Simulation summary

According to r2SCAN+U, RbKMnFe₄O₉ (P1̄, no. 2) has a mass per unit volume of 4.27 g/cm³.
According to HSEsol, Li₂ZnSiSe₄ (Pmn2₁, no. 31) has a calculated electronic band gap of 2.96 eV.